formula  space group  method  width of the photon-energy range with indefinite permittivity [eV]  C* value in CIELAB colour space  L* colour parameter  color coordinate a*  yellowness (b*)  smallest principal value of ħω_p [eV]
SrPt3P  P4/nmm  r²SCAN+rVV10  0.00  3  79  -3  2  3.46